First-principles data

r2SCAN+U predicts that Na$_3$Li$_2$Cu$_3$Ti$_4$O$_{12}$ [C2/m] has a static dielectric constant κ of 21.0.
r2SCAN gives SnBrF [P2$_1$2$_1$2$_1$] a static dielectric constant κ of 19.3.
r2SCAN+rVV10 predicts that CaSnTe$_2$ [Pm] has a static dielectric constant κ of 230.7.
HSE06 predicts that Cs$_2$Tl$_8$Al$_{10}$HfGe$_9$O$_{40}$ [P$\bar{4}$] has a static dielectric constant κ of 11.9.
B3LYP gives NaScTi15O32 [Pmm2] a static dielectric constant κ of 24.8.
r2SCAN gives ordered Rb$_{0.75}$K$_{0.25}$BaTiNbO$_6$ [Cm] a static dielectric constant κ of 30.9.
r2SCAN, with HSE06's ε∞ predicts that Gd$_3$ScO$_6$ [Cmc2$_1$] has a static dielectric constant κ of 16.9.
HSE06 predicts that ordered PbZr$_{0.75}$Ti$_{0.25}$O$_3$ [R3m] has a static dielectric constant κ of 57.4. In the lab, PbZr0.75Ti0.25O3 (alloy) shows a static permittivity of 380 (ceramic, doped with 1 mol% Nb2O5).